Crystal & Functional & z(Al) − z(top atoms of clean surface) [Å] & off-center displacement of Al [Å] & Al–N NN distance [Å] & Partial charge on Al from Bader analysis [e] & Maximal displacement magnitude among host atoms [Å] \\
\hline
single Al-for-Ta substitution 3.7 Å deep in the N-terminated ε-TaN(10-11) slab & rev-vdW-DF2 & -3.70 & 0.01 & 2.08 & 2.37 & 0.07 \\